Simulation summary

formula	case	theory	remark	high-frequency dielectric constant along a	electronic dielectric constant ε_∞ along b	high-frequency relative permittivity parallel to the c axis
CaHfO₃ perovskite	coherently strained (111) film, biaxial ε_∥ = -2%, P21/c symmetry, referred to pseudocubic axes with c ≥ b ≥ a	LDA	the same calculation in PBEsol on the r2SCAN+rVV10 structure missed its lab check	4.41	4.52	4.52
LaScO₃ perovskite	(110)-oriented film under +2% biaxial strain, Pnma phase, pseudocubic axes with a ≤ b	GGA-PBEsol	the same calculation in PBEsol on the r2SCAN+rVV10 structure missed its lab check	5.12	5.12	4.95
rutile TiO2 with 1 Al for Ti and 1 Ta for Ti in 8 formula units	lowest arrangement found, (110) film clamped to the lattice of RuO2, space group Cm, the ideal rutile cell's axes a ≤ b	LDA	the same calculation in PBEsol on the r2SCAN+rVV10 structure missed its lab check; for one orientation of the dopants	6.64	6.64	7.42
Sc-substituted rutile TiO₂ (8-f.u. supercell, 2 Sc_Ti, 1 oxygen vacancy)	(101) epilayer commensurately strained on MoO₂, most stable atomic arrangement identified, sp. gr. P1, crystallographic axes of ideal rutile	GGA-PBEsol	the same calculation in PBEsol on the r2SCAN+rVV10 structure missed its lab check	5.46	5.70	6.38
SrTiO₃ perovskite	(110) film clamped to the lattice of SrRuO3, space group Cc, pseudocubic axes a ≤ b	PBEsol on r2SCAN+rVV10 geometries	this method missed its lab check; its symmetry isn't settled	6.22	6.22	6.11
anatase cell of 8 TiO₂ units in which aluminum replaces 2 of the titanium atoms and 1 oxygen atom is missing	lowest arrangement found, (001) film at 0% biaxial strain, space group P-1, the ideal anatase cell's axes a ≤ b	LDA	the same calculation in PBEsol on the r2SCAN+rVV10 structure missed its lab check; the anatase cell is partly reconstructed; its symmetry isn't settled	5.54	5.61	5.64
perovskite KTaO3	(001) film at -2% biaxial strain, space group P4mm, pseudocubic axes a ≤ b	PBEsol on r2SCAN+rVV10 geometries	this method missed its lab check	5.29	5.29	4.91
anatase TiO2	(100) film at -3% biaxial strain, space group Imma, the ideal anatase cell's axes	PBEsol on r2SCAN+rVV10 geometries	this method missed its lab check; its symmetry isn't settled	6.56	7.12	6.14
Hf-doped anatase TiO₂ (1 Hf replacing Ti per 16 f.u.)	P4̄m2, cell relaxed at zero pressure, axes as in ideal anatase with a ≤ b	GGA-PBEsol	the same calculation in PBEsol on the r2SCAN+rVV10 structure missed its lab check	6.66	6.66	6.10
Al-substituted rutile TiO₂ (12-f.u. supercell, 2 Al_Ti, 1 oxygen vacancy)	single SQS, zero stress, space group P1, ideal rutile axes with a ≤ b	LDA	the same calculation in PBEsol on the r2SCAN+rVV10 structure missed its lab check	6.46	6.42	7.31
perovskite SrTiO3 with 1 Mg for Ti and 1 O vacancy in 8 formula units	lowest arrangement found, stress-free, space group P1, pseudocubic axes a ≤ b ≤ c	GGA-PBEsol	the same calculation in PBEsol on the r2SCAN+rVV10 structure missed its lab check	5.67	5.66	5.70
anatase TiO2 with 1 Sc for Ti and 1 F for O in 16 formula units	lowest arrangement found, stress-free, space group Pmm2, the ideal anatase cell's axes a ≤ b	PBEsol on r2SCAN+rVV10 geometries	this method missed its lab check	6.38	6.63	6.01